Calculated properties

Calculations on a Zn atom (bonded to 4 O at 1.95 to 2.00 Å) in amorphous In-Ga-Zn-O (In:Ga:Zn = 1:1:4) (sample 3, generated by quenching, no defect introduced) with LAK on r2SCAN geometries (remark: such values missed their lab check; a learned potential made the glass) yield a C_Q(⁶⁷Zn) of 12.5 MHz.

With DFT (r2SCAN), we obtain for a Zn atom (bonded to 3 O; to 4 O without the defect; 2.65 Å from the defect) at an O vacancy (charge 0; the missing O was bonded to 1 In, 1 Ga and 1 Zn; nearest metals In at 1.6 Å, Ga at 1.6 Å, Zn at 2.7 Å, Zn at 3.1 Å and Ga at 3.4 Å) in amorphous InGaZnO4 (remark: such values missed their lab check; a learned potential made the glass) a C_Q(⁶⁷Zn) of 41.8 MHz and an EFG asymmetry parameter η of 0.60.

Calculations on a Zn atom (bonded to 4 O; 3.89 Å from the defect) at an O vacancy (charge 0; the missing O was bonded to 2 In and 1 Ga; nearest metals Ga at 1.6 Å, In at 1.9 Å, In at 2.6 Å, Zn at 2.7 Å and Zn at 2.9 Å) in amorphous In-Ga-Zn-O (In:Ga:Zn = 2:1:1) with HSE06 on r2SCAN geometries (remark: such values missed their lab check; a learned potential made the glass) yield a C_Q(⁶⁷Zn) of -26.5 MHz.

With DFT (r2SCAN), we obtain for a Zn atom (with a share of the trapped electrons; neighbours O at 2.02, 2.09 and 2.22 Å; nearest metal Zn at 2.50 Å; 5.04 Å from the defect) at interstitial H (charge -1; as a hydroxyl; nearest metals Ga at 2.4 Å, Zn at 2.6 Å, Zn at 2.6 Å, In at 2.8 Å and Ga at 2.9 Å) in amorphous In-Ga-Zn oxide (In:Ga:Zn = 2:2:1) (remark: such values missed their lab check; a learned potential made the glass; it may ionize in a larger cell; metals trap two of the electrons, and in HSE06 such forms are almost never as stable as charge +1) a C_Q(⁶⁷Zn) of 30.2 MHz and an EFG asymmetry parameter η of 0.25.